Computed values

Calculations on TiSeTe (P-3m1) (with the lattice vectors of MoSeTe) with RPBE yield an electronic DOS in a window of about ±0.2 eV centered on the Fermi energy of 0.831 states/eV per atom.
With r²SCAN+D3(BJ), we obtain for PbSb (P4/mmm) (remark: doubtful) an electronic DOS in a window of about ±0.2 eV centered on the Fermi energy of 0.585 states/eV per atom and a mean carrier speed at the Fermi energy of 11.53 10⁵ m/s.
With DFT-PBEsol, we obtain for PdCu5Sn2 (Pm) (-0.5% uniaxial strain along [100]) an electronic DOS in a window of about ±0.2 eV centered on the Fermi energy of 0.307 states/eV per atom, an E(ε) − E(0) of 0.102 meV per atom and a uniaxial stress (tension positive) of -0.599 GPa.
Calculations on KNaBiNbO6 (Pmmm) with WC (remark: doubtful) yield an electronic DOS in a window of about ±0.2 eV centered on the Fermi energy of 0.103 states/eV per atom.
With WC, we obtain for Hg2SSe (R-3m) an electronic DOS in a window of about ±0.2 eV centered on the Fermi energy of 0.430 states/eV per atom, a mean carrier speed at the Fermi energy of 5.232 10⁵ m/s, a Voigt–Reuss–Hill shear modulus of 26.50 GPa, a polycrystalline Young's modulus (Hill) of 72.21 GPa, an elastic modulus C33 of 113.7 GPa and an elastic modulus C44 of 34.10 GPa.
With DFT-r2SCAN, we obtain for bcc chromium metal (remark: doubtful) an electronic DOS in a window of about ±0.2 eV centered on the Fermi energy of 0.616 states/eV per atom, a mean carrier speed at the Fermi energy of 5.671 10⁵ m/s, a Voigt–Reuss–Hill shear modulus of 132.0 GPa, a polycrystalline Young's modulus (Hill) of 343.2 GPa, an elastic modulus C11 of 550.8 GPa and an elastic modulus C12 of 152.3 GPa. Experimentally, it has a shear modulus of 115.3 GPa (bcc), a Young's modulus of 290 GPa (wire), a C11 of 350 GPa (bcc, single crystal, 298 K) and a C12 of 68 GPa (bcc, single crystal, 300 K, adiabatic).
Calculations on ZrW3TiC5 (R3m) with DFT-PBE yield an electronic DOS in a window of about ±0.2 eV centered on the Fermi energy of 0.427 states/eV per atom.
Calculations on FeNiB2 (Pmn21) with DFT (LDA) (remark: doubtful) yield an electronic DOS in a window of about ±0.2 eV centered on the Fermi energy of 0.277 states/eV per atom.
With DFT-r2SCAN, we obtain for 4H hexagonal elemental silver (shear strain of +1.5% between the [0001] and [11-20] directions) (remark: doubtful: the differences between the cells may be largely numerical noise or rounding) an electronic DOS in a window of about ±0.2 eV centered on the Fermi energy of 0.265 states/eV per atom.
With DFT-PBE, we obtain for bcc Fe (Im-3m) an electronic DOS in a window of about ±0.2 eV centered on the Fermi energy of 0.963 states/eV per atom, a mean carrier speed at the Fermi energy of 3.947 10⁵ m/s, a near-E_F spin polarization of 47.38 % and a maximum site-projected spin moment of 2.232 μ_B. Experiment gives it an ordered moment of 2.2 μB (bcc, for Fe, 0 K, neutron diffraction).
With DFT-r2SCAN, we obtain for ordered Zr0.5Ti0.5VN2 (P2/m) (remark: doubtful) an electronic DOS in a window of about ±0.2 eV centered on the Fermi energy of 0.519 states/eV per atom.
Calculations on TiReS4 (P-6m2) with DFT (LDA) yield an electronic DOS in a window of about ±0.2 eV centered on the Fermi energy of 0.706 states/eV per atom.
Calculations on Ga2Pt (P4/mmm) with DFT (LDA) yield an electronic DOS in a window of about ±0.2 eV centered on the Fermi energy of 0.498 states/eV per atom and a mean carrier speed at the Fermi energy of 7.221 10⁵ m/s.
With DFT-PBE, we obtain for V6PN2 (P-31m) (shear strain of +6.75% between the [11-20] and [1-100] directions) an electronic DOS in a window of about ±0.2 eV centered on the Fermi energy of 0.745 states/eV per atom.
With DFT-r2SCAN, we obtain for delafossite AuAlO2 (R-3m) (remark: doubtful) an electronic DOS in a window of about ±0.2 eV centered on the Fermi energy of 0.034 states/eV per atom.
Calculations on NiNbS4 (P-6m2) (under biaxial strain of -1.2% in the (0001) plane) with PBE+D3(BJ) yield an electronic DOS in a window of about ±0.2 eV centered on the Fermi energy of 0.569 states/eV per atom, an E(ε) − E(0) of 3.149 meV per atom and a mean in-plane stress (negative in compression) of -2.056 GPa.
With DFT-PBEsol, we obtain for Hf4CN2 (I4/mmm) an electronic DOS in a window of about ±0.2 eV centered on the Fermi energy of 0.463 states/eV per atom.
With DFT-PBE, we obtain for MnP-type NiSi (Pnma) (-1.2% uniaxial strain along [001]) an electronic DOS in a window of about ±0.2 eV centered on the Fermi energy of 0.268 states/eV per atom, an E(ε) − E(0) of 0.564 meV per atom and a uniaxial stress (tension positive) of -1.328 GPa.
With DFT-PBEsol, we obtain for InCuH2O2 (C2) (under 12 GPa) an electronic DOS in a window of about ±0.2 eV centered on the Fermi energy of 0.106 states/eV per atom.
With DFT (LDA), we obtain for PdGe (palladium monogermanide) (P63/mmc) an electronic DOS in a window of about ±0.2 eV centered on the Fermi energy of 0.506 states/eV per atom and a mean carrier speed at the Fermi energy of 7.169 10⁵ m/s.
Calculations on Ti4CdAlC2 (P-6m2) with SCAN yield an electronic DOS in a window of about ±0.2 eV centered on the Fermi energy of 0.453 states/eV per atom.
Calculations on AlB2-type TaB2 (P6/mmm) with DFT-PBE yield an electronic DOS in a window of about ±0.2 eV centered on the Fermi energy of 0.355 states/eV per atom and a mean carrier speed at the Fermi energy of 8.448 10⁵ m/s.
With DFT (LDA), we obtain for WMo2 (Fmmm) (uniaxial [001] strain of -2%) an electronic DOS in a window of about ±0.2 eV centered on the Fermi energy of 0.550 states/eV per atom and a mean carrier speed at the Fermi energy of 7.761 10⁵ m/s.
Calculations on ZrTi5 (P-6m2) with WC yield an electronic DOS in a window of about ±0.2 eV centered on the Fermi energy of 1.011 states/eV per atom.
Calculations on HfNbGe2Si2 (C2) with DFT-PBE yield an electronic DOS in a window of about ±0.2 eV centered on the Fermi energy of 0.285 states/eV per atom.
With DFT-PBEsol, we obtain for SrRuO3 (SRO) (Cmcm) an electronic DOS in a window of about ±0.2 eV centered on the Fermi energy of 0.633 states/eV per atom.
With DFT-PBE, we obtain for ordered W0.5Mo0.5GeSi (P4/mmm) an electronic DOS in a window of about ±0.2 eV centered on the Fermi energy of 0.142 states/eV per atom.
Calculations on θ-Ni2Si (P63/mmc) with DFT-PBEsol (remark: doubtful: the average over energy may be far from the value at the Fermi level itself, and can even change the other way) yield an electronic DOS in a window of about ±0.2 eV centered on the Fermi energy of 0.554 states/eV per atom.
With LDA+SOC, we obtain for GeS (F-43m) (remark: doubtful) an electronic DOS in a window of about ±0.2 eV centered on the Fermi energy of 0.134 states/eV per atom.
With DFT-r2SCAN, we obtain for TaV (Cmmm) an electronic DOS in a window of about ±0.2 eV centered on the Fermi energy of 1.644 states/eV per atom and a mean carrier speed at the Fermi energy of 3.998 10⁵ m/s.
Calculations on CoRuGeSi (P4mm) (-3% biaxial strain in the (110) plane) with DFT-r2SCAN yield an electronic DOS in a window of about ±0.2 eV centered on the Fermi energy of 0.567 states/eV per atom, a mean carrier speed at the Fermi energy of 2.724 10⁵ m/s, an E(ε) − E(0) of 34.69 meV per atom and a mean in-plane stress (negative in compression) of -15.34 GPa.
Calculations on VW3MoC4N (Cm) (uniaxial [100] strain of +2.25%) with DFT (LDA) yield an electronic DOS in a window of about ±0.2 eV centered on the Fermi energy of 0.171 states/eV per atom.